Calculated properties

c-Si, Ru at an interstitial site, charge +1, spin 1/2, about D2d symmetry, nucleus: Si with 4 Si at 2.36 Å, 6.11 Å from the atom with the most spin, mean of 8 alike | DD-PBE0 on HSE06 geometries | ∫(ρ↑ − ρ↓) dV over the atom's Voronoi cell: 0.005 electrons